DFT results

Calculations on AgMg2NaP (P4/nmm) with r²SCAN+rVV10 yield a mean atomic volume of 20.0 A^3/atom. With r2SCAN meta-GGA, we obtain for CuZr5Sb3 (P63/mcm) a mean atomic volume of 20.8 A^3/atom. Calculations on NiLiSi (P-3m1) with DFT (PBE) yield a mean atomic volume of 11.4 A^3/atom. With r2SCAN meta-GGA, we obtain for TiMgN2 (Pmmn) a mean atomic volume of 11.6 A^3/atom. Calculations on LaRhAlSi (Cmcm) with r2SCAN meta-GGA yield a mean atomic volume of 20.0 A^3/atom. Calculations on Sb2SiS3F4 (C2) with r²SCAN+rVV10 yield a mean atomic volume of 24.9 A^3/atom. With rev-vdW-DF2, we obtain for NaCa3F6 (R-3m) a mean atomic volume of 16.2 A^3/atom. With r²SCAN+rVV10, we obtain for AcTlTe2 (P63/mmc) a mean atomic volume of 40.0 A^3/atom. With r2SCAN meta-GGA, we obtain for PrN2 (I4/mmm) a mean atomic volume of 13.9 A^3/atom. Calculations on Ba3Ir(CN)3 (P63/m) with r2SCAN meta-GGA yield a mean atomic volume of 21.6 A^3/atom. Calculations on AlLiCs2Cl6 (P-3m1) with r²SCAN+rVV10 yield a mean atomic volume of 26.1 A^3/atom. With r²SCAN+rVV10, we obtain for PdAg2I4 (Cmce) a mean atomic volume of 30.7 A^3/atom.